Calculated properties

| formula | symmetry | case | method | remark | result |
|---|---|---|---|---|---|
| Ca2 O8 Sn1 Ti2 | C2/m | - | PBEsol | - | ΔE_f -2.87 eV per atom |
| Ag1 Cu2 | - | (11-20) slab, film thickness ~8 Å, {211}-oriented with respect to the parent cubic axes, Al in place of the outermost Ag | HISS | - | electronic DOS in a window of about ±0.2 eV centered on the Fermi energy 0.248 states/eV per atom |
| As6 B1 Ga4 In1 | P-4m2 | neutral As vacancy (next to 4 Ga), relative to the pure elements, supercell of 24 atoms | PET-OMat-S (machine-learned potential) | - | E_form 2.67 eV |
| Ba1 Nb2 O8 Zr1 | P-3m1 | - | HLE16 | - | electron effective mass m* 1.18 m_0 |
| Ta4Mn5NbNi2 | C2/m | - | PBEsol | - | calculated band gap E_g 0.00 eV |
| In5 N1 P4 | R3m | (11-20) facet, t_film = 8.1 Å | r2SCAN+D3(BJ)-ATM | - | E_surf 0.69 J/m^2 |
| Ta3AlC2 MAX phase | - | Hf substitutional on Ta (3-fold site), 1 in every 24 substituted | r2SCAN | - | lattice constant a 3.096 Å; cell parameter along the c axis 19.19 Å; average distance from the dopant site to its 3 nearest neighbors 2.229 Å; relative change in volume per atom 0.503 % |
| Be1 Cd2 Te8 Zn5 | R3m | - | r2SCAN | - | calculated largest spacing between adjacent energy levels near the Fermi level 1.480 eV; calculated electronic gap between occupied and empty levels 1.480 eV |
| alpha-SnO | - | Ti substitutional on Sn, 1 in every 16 substituted | r2SCAN+rVV10 | - | electronic DOS in a window of about ±0.4 eV centered on the Fermi energy 0.136 states/eV per atom; spin polarization P close to the Fermi level 7.88 %; net magnetic moment of the simulation cell (spin only) 0.934 μB; largest single-site spin moment (m_max) 0.455 μB |
| As3 Y2 Zr1 | I4/mmm | (110) facet, t_film = 5.6 Å | HSE06 | doubtful: it includes the strain energy of another functional's geometry | E_surf 0.69 J/m^2 |
| Al2 Ni1 | I4/mmm | (100) facet, t_film = 4.0 Å | HSE06 | doubtful: it includes the strain energy of another functional's geometry | E_surf 1.56 J/m^2 |
| Hf1 S4 Se2 Sn2 | C2/m | freestanding sheet, number of layers: 3 | LDA | doubtful: the gap is so narrow that the bands may be inverted | hole effective mass m_h* harmonically averaged over directions 0.201 m_0 |